Simulation summary

Compound, Symmetry, Functional, Remark, Result
"TiAlN2(110) [rock salt (100)] on a FeB(210) substrate, lattice match 2", -, r2SCAN+rVV10, -, ideal work of separation 2.32 J/m^2; shortest interatomic distance across the interface 2.26 Å; contact potential Vc -2.80 eV
F-43m ScNiSb(110) on Ia-3 Mg3P2(110), -, r2SCAN+rVV10, -, ideal work of separation 1.81 J/m^2; shortest interatomic distance across the interface 2.33 Å; interface dipole Δ 0.758 eV
BeCdSn2P4, "I-4, no. 82", r2SCAN meta-GGA, -, K0 72 GPa
SrTiO3(100) on a zinc-blende BN(100) substrate, -, r2SCAN+rVV10, -, ideal work of separation 3.03 J/m^2; shortest interatomic distance across the interface 1.37 Å; interface dipole Δ -0.666 eV
AlP(110) on a Te2O5(001) substrate, -, r2SCAN+rVV10, -, ideal work of separation 1.49 J/m^2; shortest interatomic distance across the interface 1.77 Å; interface dipole Δ 0.280 eV
Ba3P4(010) with a Sr3As4(010) overlayer, -, r2SCAN+rVV10 with HSE06 band edges, -, valence band discontinuity ΔEv (positive if higher in Sr3As4) -0.0325 eV; conduction band discontinuity ΔEc (positive if higher in Sr3As4) 0.0276 eV
La2SiO5(010) covered by NbB2(10-11), -, r2SCAN+rVV10 with HSE06 band edges, this method failed a lab check: a barrier's change between two metals on one substrate, n-type Schottky barrier height 2.65 eV; p-type Schottky barrier height 3.59 eV
t-HfO2(001) covered by Ag(111), -, r2SCAN+rVV10 with HSE06 band edges, this method failed a lab check: a barrier's change between two metals on one substrate, n-type Schottky barrier height 1.64 eV; p-type Schottky barrier height 4.67 eV